Computed values

With HSE06 on r2SCAN geometries, we obtain for an In atom (bonded to 5 O; 3.13 Å from the defect) at an O vacancy holding one H (charge -1; as H on metal; the missing O was bonded to 4 In; nearest metals In at 1.9 Å, In at 2.2 Å, In at 2.4 Å, In at 2.4 Å and In at 3.4 Å) in amorphous In2O3 (a-In2O3) (remark: such values missed their lab check, which had only other elements; a learned potential made the glass; it may ionize in a larger cell; metals trap two of the electrons, and in HSE06 such forms are almost never as stable as charge +1; includes a lasting rearrangement of the glass) a ¹¹⁵In NMR quadrupolar coupling parameter C_Q of 262 MHz. With rev-vdW-DF2, we obtain for Al(iPr-amd) adsorbed on Al-terminated NiAl(100) (iPr-amd: N,N'-diisopropylacetamidinate) (remark: this method missed its lab check) an E_form using solid Al and CH4, NH3 and H2 gases as references of 4.10 eV. Calculations on V_O with NH added, near the amorphous Al2O3/amorphous InGaZnO4 interface (0.2 Å into the a-InGaZnO4 from interface 1) with DFT-HSE06 (remark: one site in one model; a metastable level; the glass itself may hold the carrier; the passivant doesn't stay bonded at the defect; includes a wider rearrangement of the stack; an unsure charge correction; this method missed its lab check) yield an ε(+5/+4) − E_VBM, a-InGaZnO4 of 1.97 eV. With rev-vdW-DF2 with spin-orbit coupling, we obtain for a bilayer of GaSe-type GaInS2 (S-Ga-In-S from the bottom) on HfSe2 in AbC BaaB stacking (bottom-up stacking notation, uppercase anions, strained into a commensurate 1×1 cell) (remark: not checked against measurements) a calculated electronic band gap of 0.30 eV. With r2SCAN on r2SCAN+rVV10 geometries, we obtain for a Sn atom (in C3H10NOSn; bonded to O, C and N, and to 2 O of the surface) of the adsorbed product of the step O-SnMe(NMe2)2* + H2O → O-SnMe(NMe2)(OH)* + HNMe2 (earlier: SnMe(NMe2)3 binds at O-H and loses NMe2 as HNMe2) on hydroxylated (0001) surface of wurtzite ZnO with 5.6 bridging OH groups per nm² (areal coverage of 0.92 per square nanometer) (remark: the slab has an unscreened polarization field; the product may have lower forms) a net Bader charge of the tin atom in the ground state of 2.15 e, a Sn Bader charge (core-hole state, incl. hole charge) of 2.37 e and a gain in QTAIM electron population of the adsorbate due to the core hole (exaggerates the charge transfer) of 0.38. Calculations on a Pd(i) center in hafnon (hafnium(IV) silicate) (in the lowest-energy configuration along its migration path) with DFT-HSE06 (remark: not checked against measurements) yield a defect relaxation volume for q = 0 of 10.7 Å3. With r2SCAN molecular dynamics, we obtain for one impact of a neutral 50 eV Ne atom on clean m-HfO2(-111) (perpendicular impact, aimed 0.80 Å laterally from an O atom 1.2 Å beneath the top and 1.59 Å from a Hf atom 1.2 Å beneath the top, 0 K slab, at the instant of greatest force on the projectile) (remark: one trajectory, not a mean) a net force on the projectile of 50.7 eV/Å, a projectile distance to the closest oxygen atom of 1.27 Å, an instantaneous penetration depth of the projectile from the topmost host atom (negative above it) of 0.42 Å and a kinetic energy E_kin of the bombarding particle of 27.40 eV. Calculations on a C dangling bond (backed by three C, a C on a Si site of the top layer) with As in place of the C near the interface of SiO2 on the polar faces of 4H-SiC (model 4) (in the 4H-SiC, 1.1 Å away from interface 1 with SiO2, Si face (0001)) with DFT-HSE06 (remark: one site in one model) yield a net spin polarization N↑ − N↓ in charge state +1 of 1 μ_B, a closest-neighbor bond length of the As atom, to C, charge state +1 of 1.922 Å, a Q(As) from IAO analysis, charge state +1 of 0.97 e and a peak single-atom spin from Hirshfeld population analysis, on As, in the +1 charge state of 0.51 μ_B. With r2SCAN+rVV10, we obtain for perovskite-phase CaTiO3 with 1 magnesium and 1 tungsten co-substituted for titanium in every 8 formula units (lowest-energy configuration found, zero stress, space group P1, pseudocubic axes with a ≤ b ≤ c) (remark: this method missed its lab check; the cell is polar, so this may be a frozen ferroelectric's response) a soft-mode frequency along the a axis of 108 cm⁻¹, a soft-mode frequency ωs in the b direction of 57 cm⁻¹, a soft TO mode frequency for E ∥ c of 57 cm⁻¹, a relative weight of the soft mode in the phonon part of the permittivity (E ∥ a) of 0.11, a Δε_soft/ε_ion along b of 0.13 and a Δε_soft/ε_ion along c of 0.53. With DFT-PBEsol, we obtain for InSb (indium monoantimonide) (F-43m, cubic) (under (111)[-1-12] shear, all other stress components relaxed) (remark: the same calculation in r2SCAN missed its lab check) a τ_ideal (true shear stress, first peak) of 4.01 GPa. Calculations on a recoiling P atom in InP (F-43m) (bonded to 4 In, 144-atom cell at 0 K, kicked along [0.75 0.4 1], 54° from pointing at a bonded neighbour, on a line that passes 1.4 Å from the P atom 3.9 Å ahead, one trajectory after a recoil of 10.9 eV) with r2SCAN molecular dynamics (remark: may be off, as a trajectory didn't conserve energy well) yield a PKA displacement magnitude Δr(t = 39.92 fs) of 2.63 Å, a PKA displacement magnitude Δr(t = 59.66 fs) of 3.39 Å, a PKA displacement magnitude Δr(t = 86.82 fs) of 4.12 Å, a PKA displacement magnitude Δr(t = 133.29 fs) of 4.77 Å, a PKA displacement magnitude Δr(t = 195.83 fs) of 5.32 Å and a PKA displacement magnitude Δr(t = 289.74 fs) of 5.00 Å. Calculations on a free-standing 0.75 nm thick (100) film of OsAl (Pm-3m) (5 atomic layers, both faces Al-terminated, 300 K, current along [010]) with RPBE on rescaled r2SCAN geometries (remark: not checked against measurements) yield a ballistic electrical conductance per unit width with a rigid -0.2 eV shift of the Fermi level of 7.42 G₀/nm, a ballistic electrical conductance per unit width with a rigid -0.1 eV shift of the Fermi level of 6.16 G₀/nm, a ballistic electrical conductance per unit width with a rigid +0.1 eV shift of the Fermi level of 4.98 G₀/nm and a ballistic electrical conductance per unit width with a rigid +0.2 eV shift of the Fermi level of 4.37 G₀/nm.